Ca$_5$SbP$_2$ (I4/mcm, tetragonal), neutral vacancy on the Ca sublattice (3-fold site), 32 atoms per supercell, pure elements as reference | r2SCAN | formation energy: 1.97 eV
alpha-rubidium telluride, (010) face, slab thickness = 8.2 Å | r2SCAN | electron affinity: 1.64 eV; vs experimental value: Rb2Te (phase not stated): electron affinity = 0.5 eV
zirconium molybdenum silicide (Zr$_2$MoSi$_6$) (C222, orthorhombic), (001) face, slab thickness = 20.0 Å | r2SCAN | surface energy: 1.68 J/m2
Ti-Ta-Zn compound Ti$_2$Ta$_2$Zn (Fmmm, orthorhombic), (010) face, slab thickness = 8.7 Å | PET-OMat-S (machine-learned potential) | surface energy: 1.75 J/m2